First-principles data

formula, case, method, remark, atoms-in-molecules (AIM) net charge on the chlorine atom [e]
Cl_N in the TiN(001)/a-HfO2/TiN(001) stack, "interface 1, electrode-side interfacial plane, coordination 5 Ti, 8.6×10^13 cm^-2", DFT-HSE06, one site in one model, -0.82